DFT results

r2SCAN gives hydrogen trapped by the nitrogen vacancy in diniobium nitride (P-31m, #162) (the lowest of the inequivalent N sites, H next to 6 Nb) a nearest H–Nb separation of 2.17 Å and an off-center displacement of H from the vacancy at the nearest ideal N site of 0.00 Å.
transition-state theory on optB88-vdW//r2SCAN+rVV10 predicts that the reaction Ru(tmm)(CO)3 → Ru(tmm)(CO)2* + CO (Ru(tmm)(CO)3 = tricarbonyl(trimethylenemethane)ruthenium) at a full inhibitor layer of benzotriazole (bound by benzotriazole + OH* → C6H4N3* + H2O; 2.1 per nm²) on amorphous SiO2 with 4.1×10¹⁴ OH/cm² (1.45 nm² cell, gas at 10 Pa) (remark: not checked against measurements; an unconfirmed saddle; one patch of a glass that a learned potential made; the slab has a lower form; with estimated vibrations) has a common logarithm of the forward reaction rate coefficient (per second, from the adsorbed state) at 250 °C of -9.4.
transition-state theory on HSE06-D3(BJ)//r2SCAN+rVV10 predicts that the reaction Mo(NtBu)2(NMe2)* + H2 → MoH(NtBu)2* + HNMe2 on O-Mo(NtBu)2(NMe2)* on amorphous Al2O3 (7.2 OH nm⁻²) formed from (tBuN)2(NMe2)2Mo and O-H* by HNMe2 elimination (2.22 nm² cell, gas at 10 Pa) (remark: not checked against measurements; one patch of a glass that a learned potential made; the precursor's own reaction is doubtful; the slab has a lower form) has an Arrhenius activation energy of the reaction from the adsorbed state at 250 °C of 1.50 eV, a common logarithm of the forward reaction rate coefficient (per second, from the adsorbed state) at 250 °C of -3.9, a log kb (base 10, backward reaction, s⁻¹) at 250 °C of 0.9, an Arrhenius activation energy for desorption of the gaseous product at 250 °C of 1.02 eV, a log10[k_des(product) (s⁻¹)] at 250 °C of 8.5 and a log10 of the reactive uptake coefficient at 250 °C of -16.8.
r2SCAN+rVV10 gives one Na atom on free-standing pristine monolayer 1H-MoS2, at 6% biaxial tension (at the transition state for passing through) a structural deformation energy of the sheet of 4.08 eV.
RPBE//r2SCAN+rVV10 predicts that the reaction Et2S → C2H5S* + C2H5* (Et2S = diethyl sulfide) on bare (110) face of molybdenum (1.12 nm² cell) (remark: r2SCAN+rVV10 missed its lab check on barriers) has an ETS − EIS, with the adsorbed state as initial state (IS) of 0.94 eV and a transition-state energy relative to the separated reactants of -0.04 eV.
harmonic transition-state theory on RPBE//rev-vdW-DF2 predicts that the reaction MoCl4* + Si* → MoCl3* + SiCl* on Si-terminated Mo3Si(110) has a log₁₀(k1/s⁻¹), forward step, per site with θ = 1 for each adsorbed reactant, T = 200 °C of 8.6, a log₁₀(k1/s⁻¹), forward step, per site with θ = 1 for each adsorbed reactant, T = 300 °C of 9.4, a log₁₀(k1/s⁻¹), forward step, per site with θ = 1 for each adsorbed reactant, T = 400 °C of 9.9 and a common logarithm of the rate constant of the back reaction in s⁻¹ per site, at 300 °C and unit coverages of 3.9.
transition-state theory on PBEsol predicts that a single F atom adsorbed on Ti(0001) (remark: the same calculation in r2SCAN+rVV10 missed its lab check on barriers; the program warned about an electronic state) has a jump rate per path along the easiest diffusion direction at 25 °C of 6.2e+06 s⁻¹, a jump rate per path along the easiest diffusion direction at 100 °C of 9.7e+07 s⁻¹, a jump rate per path along the easiest diffusion direction at 250 °C of 2.2e+09 s⁻¹ and a jump rate per path along the easiest diffusion direction at 400 °C of 1.3e+10 s⁻¹.
transition-state theory on r2SCAN+rVV10 (no better than guessing on published processes) predicts that the initial uptake of bis(ethylcyclopentadienyl)ruthenium after the inhibitor butanoic acid (100 Pa; a full layer wherever it stays) on pair of bare Ru(0001) and, as its reference, amorphous SiO2 with 4.1 OH/nm² (precursor at 10 Pa) (remark: this method missed its lab check on sticking probabilities; first steps on ideal surfaces, not a film's selectivity; one patch of a glass that a learned potential made; the slab has a lower form; this approach missed its lab check on selectivity; uptake on Ru(0001) is rough; uptake on SiO2 is rough) has a log10 of the ratio of the uptake rate on Ru(0001) to that on SiO2 at 150 °C of -0.6 and a log10 of the ratio of the uptake rate on Ru(0001) to that on SiO2 at 250 °C of -0.1.
LAK on r2SCAN geometries predicts that an O atom (bonded to 3 Ga at 1.81 to 1.94 Å) (the higher in coupling of 2 such) in a-Ga2O3 (defect-free, quenched sample 1) (remark: such values missed their lab check; a learned potential made the glass) has a C_Q (e²qQ/h) of ¹⁷O of 5.49 MHz.
r2SCAN+rVV10 predicts that an m-HfO2 (-101) slab in vacuum (P21/c, 8 cation layers) (with 1 HCl taken up on each face per 35 Å² cell) (remark: not checked against measurements) has a layer-averaged bond length for cation layer 1 (layer 1 outermost, both faces averaged) of 2.129 Å, a layer-averaged bond length for cation layer 2 (layer 1 outermost, both faces averaged) of 2.125 Å, a layer-averaged bond length for cation layer 3 (layer 1 outermost, both faces averaged) of 2.126 Å and a layer-averaged bond length for cation layer 4 (layer 1 outermost, both faces averaged) of 2.125 Å.
PBEsol predicts that P42/nmc HfO2 containing 12.5 cation% Y, 6.25 cation% Si and compensating vacancies on 3.12% of O sites (stress-free, one quasi-random Hf26Y4Si2O62 cell) (remark: not checked against measurements; the tetragonal cell is distorted, and is tetragonal only on average; the cell is held, and may deform if free) has a ⟨ε∞⟩ of 4.89.
RPBE gives interstitial chlorine in ruthenium (P63/mmc, #194) (remark: not checked against measurements) a formation energy above that of the most favorable Cl site of 2.85 eV.
rev-vdW-DF2//r2SCAN+rVV10 predicts that the reaction O-H* + HfCl4 → O-HfCl3* + HCl (first ligand exchange) on Si(111), with one OH on each top Si atom (1.15 nm² cell) (remark: r2SCAN+rVV10 missed its lab check on barriers; the saddle covers only part of the step) has a surface reaction barrier from the adsorbed reactant, E_act of 0.29 eV, a transition-state energy relative to the separated reactants of -0.68 eV, a ΔE‡_rev (referenced to an intermediate) of 0.39 eV and an Ea,overall incl. desorption (largest energy increase from any state to a later one) of 0.29 eV.
r2SCAN gives fcc-Al(111) with post-deposition-annealed F, 8.1 atoms/nm² placed at random (mean of 2 samples, 111 Å² surface cell) a mean Al–F bond distance across the interface between added atoms and substrate of 1.79 Å.
rev-vdW-DF2 with HSE06 band edges predicts that Fe on Ge's site in cristobalite-like GeSe2 (I-42d) (with the pure elements as reservoirs) (remark: not checked against measurements) has a formation energy for EF in the middle of the band gap of 0.92 eV and a thermodynamically stable charge state at EF = E_VBM + Eg/2 of -1 e.
ωB97X-D3(BJ) predicts that gaseous TaBr (name: tantalum monobromide) (remark: a ground state's spin is unsure) has a distance between Ta and Br of 2.400 Å.